Simulation summary

1. free-standing Hf0.5Zr0.5O2 slab (parent phase: polar orthorhombic Pca21, orientation: (101), cation layers: 8), polar axis c, Hf and Zr in alternate planes, with 2 H2O taken up on each face per 37 Å² cell: r2SCAN+rVV10 (remark: not checked against measurements; it may have no barrier to the lower form; only metastable) polar displacement at the film centre normalised to bulk, projected on the bulk polarisation direction 60 %, abs. IP polar displacement, cations vs. anions, film center 0.180 Å, relative cation–anion displacement at the centre of the film (positive for cations shifted towards the positive surface) 0.061 Å
2. isolated HfO2(010) slab of 6 cation layers cleaved from the bulk polar orthorhombic Pmn21 phase, indexed on a 3.4 × 5.1 × 3.8 Å cell, bare: r2SCAN+rVV10 (remark: not checked against measurements) polar displacement at the film centre normalised to bulk, projected on the bulk polarisation direction 92 %, abs. IP polar displacement, cations vs. anions, film center 0.289 Å, magnitude of the cation off-centring relative to the anions, perpendicular to the surface, at the centre of the film 0.000 Å
3. (10-10)-cut slab of B4 (wurtzite, P63mc) AlN with 6 cationic layers and vacuum on both sides, 2×1 cell, with 1 H2O taken up on each face per 31 Å² cell: r2SCAN+rVV10 (remark: not checked against measurements) polar displacement at the film centre normalised to bulk, projected on the bulk polarisation direction 100 %, abs. IP polar displacement, cations vs. anions, film center 0.588 Å, magnitude of the cation off-centring relative to the anions, perpendicular to the surface, at the centre of the film 0.000 Å
4. (11-20)-cut slab of B4 (wurtzite, P63mc) ZnO with 14 cationic layers and vacuum on both sides, bare: r2SCAN+rVV10 (remark: not checked against measurements) polar displacement at the film centre normalised to bulk, projected on the bulk polarisation direction 100 %, abs. IP polar displacement, cations vs. anions, film center 0.625 Å, magnitude of the cation off-centring relative to the anions, perpendicular to the surface, at the centre of the film 0.002 Å